DFT results

The reaction SiH3(NSi2H6) → SiH2(NSi2H6)* + H* at a full inhibitor layer of butanethiol (bound by BuSH → C4H9S* + ½ H2; 5.6 per nm²), less one molecule per cell, on clean TiN(100) (1.78 nm² supercell, gas pressure 10 Pa) was studied in transition-state theory on rev-vdW-DF2//r2SCAN+rVV10 (remark: not checked against measurements; the reference layer relaxed to a lower form; with estimated vibrations), where its log10(k_−1/s⁻¹) for the reverse step at 250 °C equals 3.4 and its log10 of the reaction probability per impingement at T = 250 °C equals -19.8.